DFT results

Q: What does DD-RSH-CAM give for interstitial Au in Ga3AlP4 (space group P-43m) (an ordered alloy)?
A: The dNN(Au–P) at q = +1 is 2.39 Å and the dNN(Au–P) at q = -1 is 2.29 Å.